Simulation summary

## bimolecular gas-phase exchange PtCl2(CO)2 + AlH(CH3)2 → PtHCl(CO)2 + Al(CH3)2Cl
PW6B95-D3(BJ)//ωB97X-D3(BJ) results
remark: not checked against measurements
ΔrH(298 K): -147.5 kJ/mol

## the gas-phase reaction Si(vinyl)(OMe)3 → SiH(OMe)3 + C2H2
CCSD(T)//PBE0-D3(BJ) results
remark: not checked against measurements
ΔH_rxn at 298 K: 181.2 kJ/mol